DFT results

rhombohedral scandium tungsten nitride (ScWN₃) (space group R3c, no. 161) was studied in an optimally tuned hybrid (PBE-based, with a spin-orbit correction), where its computed excess of the least direct gap over the band gap, by the optimally tuned hybrid equals 0.03 eV.

skutterudite Sn3Ir2S3 (space group R-3) was studied in an optimally tuned hybrid (PBE-based, with a spin-orbit correction), where its computed excess of the least direct gap over the band gap, by the optimally tuned hybrid equals 0.00 eV.

tetragonal ordered Cd₀.₅Zn₀.₅Te (space group I4̄2d, no. 122) was studied in an optimally tuned hybrid (PBE-based, with a spin-orbit correction), where its computed excess of the least direct gap over the band gap, by the optimally tuned hybrid equals 0.00 eV.

Within an optimally tuned hybrid (PBE-based, with a spin-orbit correction), monoclinic Bi₃SbS₆ (space group P2₁/m, no. 11) is found to have a computed excess of the least direct gap over the band gap, by the optimally tuned hybrid of 0.21 eV.

Within an optimally tuned hybrid (PBE-based, with a spin-orbit correction), GeSiS4 (space group I-4) is found to have a computed excess of the least direct gap over the band gap, by the optimally tuned hybrid of 0.23 eV.

rhombohedral Li₄Sr₂BiSbI₂ (space group R3m, no. 160) was studied in an optimally tuned hybrid (PBE-based, with a spin-orbit correction), where its computed excess of the least direct gap over the band gap, by the optimally tuned hybrid equals 1.13 eV.

cubic aluminum fluoride (AlF₃) (space group Pm3̄m, no. 221) was studied in an optimally tuned hybrid (PBE-based), where its computed excess of the least direct gap over the band gap, by the optimally tuned hybrid equals 0.80 eV, its tuned share of exact exchange at short range equals 49.1 % and its spread of the Wannier function that it's tuned on equals 0.53 Å².

Li3Ti3Ta5Ir8Si8 (space group R3m) was studied in an optimally tuned hybrid (PBE-based, with a spin-orbit correction), where its computed excess of the least direct gap over the band gap, by the optimally tuned hybrid equals 0.00 eV.